## NbMo2O6 in Pc
r²SCAN+U results
density ρ: 5.93 g/cc

## CuAuSn2 in P-3m1
DFT (r2SCAN) results
elastic shear modulus: 33 GPa
tensile modulus: 88 GPa